Calculated properties

Calculations on cubic double perovskite Ba₂ScOsO₆ with r2SCAN yield a CO₂ mass uptake (step 1) of 10.9 %.